First-principles data

crystal	case	method	remark	total energy minus the combined energy of 0.25 SrTiO3 and 0.75 NdAlO3, each in the perovskite structure [meV per formula unit]
perovskite-type SrTiO3 in which neodymium replaces 6 of the strontium atoms and aluminum replaces 6 of the titanium atoms in 8 formula units	one quasi-random cell, stress-free	r²SCAN+rVV10	not checked against measurements	73.1